DFT results

quartz (silicon dioxide) (P3221), Sn_Si–C_Si, net charge 0 e by r2SCAN (remark: such values missed their lab check) => O 1s initial-state CLS (binding-energy scale, perfect-crystal reference) of one atom at a distance of 3.0 Å from the defect centre -0.02 eV, Si 2p initial-state CLS (binding-energy scale, perfect-crystal reference) of one atom at a distance of 3.2 Å from the defect centre 0.32 eV, Si 2p initial-state CLS (binding-energy scale, perfect-crystal reference) of one atom at a distance of 3.5 Å from the defect centre 0.28 eV, Si 2p initial-state CLS (binding-energy scale, perfect-crystal reference) of one atom at a distance of 3.7 Å from the defect centre -0.19 eV, Si 2p initial-state CLS (binding-energy scale, perfect-crystal reference) of one atom at a distance of 3.8 Å from the defect centre 0.18 eV, Si 2p initial-state CLS (binding-energy scale, perfect-crystal reference) of one atom at a distance of 4.0 Å from the defect centre -0.13 eV
corundum (aluminium oxide), V_O–N_O, net charge +3 e by r2SCAN (remark: such values missed their lab check) => O 1s initial-state CLS (binding-energy scale, perfect-crystal reference) of one atom at a distance of 2.0 Å from the defect centre 2.67 eV, O 1s core-electron binding energy shift ΔCEBE referenced to defect-free bulk (initial-state model, mean of 2 atoms at a distance of 2.5 Å from the defect centre) 1.62 eV, O 1s initial-state CLS (binding-energy scale, perfect-crystal reference) of one atom at a distance of 2.7 Å from the defect centre 1.41 eV, O 1s core-electron binding energy shift ΔCEBE referenced to defect-free bulk (initial-state model, mean of 2 atoms at a distance of 3.0 Å from the defect centre) 1.54 eV, O 1s core-electron binding energy shift ΔCEBE referenced to defect-free bulk (initial-state model, mean of 4 atoms at a distance of 3.5 Å from the defect centre) 1.34 eV